- Y7LuAsP3Te4 (C2), middle one of the dopant pairs: r2SCAN minimum distance between the two lutetium atoms 4.736 angstrom
- LuTi7Co8 (Fd-3m), distant pair: r2SCAN minimum distance between the two lutetium atoms 5.241 angstrom